Calculations on an N atom (in a molecule with no bond to the surface; bonded to N and C) of intact adsorbed benzotriazole on β-Si$_3$N$_4$(0001) (6.0 NH$_2$/nm², 6.0 NH/nm²) (adsorbed at an areal density of 0.67/nm²) with r2SCAN+rVV10 yield a bond length N-N of 1.30 Å, a bond length N-C of 1.37 Å and a height above the adsorbate-free surface's top heavy atom of 3.2 Å.